Calculations on Hf1 S2(001) surface in Fd-3m, #227 (7.7 Å thick film) with HSE06 yield an average nearest-neighbour interatomic distance of 2.469 Å, a separation of the film's two opposite outermost atomic planes of 5.572 Å and a shortest interatomic distance of 2.430 Å.
Calculations on niobium-site aluminum (5-fold site) in gamma-Nb4N3 (1 out of 20) with SevenNet-0 (machine-learned potential) yield a ΔE_sub of 0.49 eV.
With GLLB-SC, we obtain for a 2D slab of Ga2 I6 Sn1 in R3, #146 (number of layers: 2) (remark: doubtful) an electron effective mass m* of 0.50 m_e.
With r2SCAN, we obtain for a neutral Sc-on-Zr antisite (next to 5 Mg, 1 Sc and 6 Zr) in Mg3ScZr2 in C2/m (36-atom cell, from the pure elements) a formation enthalpy of -0.03 eV.
With HISS, we obtain for Ga1 Hf5 Mn4(110) surface in P4/mmm, #123 (4.5 Å thick film) an electron work function of 4.35 eV.
With r2SCAN, we obtain for platinum-site molybdenum (site 3 of 3) in Pt1 S1 in P42/m, #84 (1 out of 16) a net magnetic moment of the simulation cell (spin only) of 3.926 μB and a highest spin moment of any atom of 2.512 μB.
With r²SCAN+SOC, we obtain for indium-site mercury in Al1 In1 Sc1 Y1 in P4mm, #99 (1 out of 8) a D(E) averaged from about 0.4 eV below to about 0.4 eV above EF of 0.568 states/eV per atom.
With r2SCAN, we obtain for Al1 Co2 Cu1 Pt4(010) surface in Cm, #8 (4.1 Å thick film) a surface energy of 1.94 J/m².